DFT results

[r2SCAN+rVV10] CdI2-type HfS2: ΔE_f = -1.81 eV atom⁻¹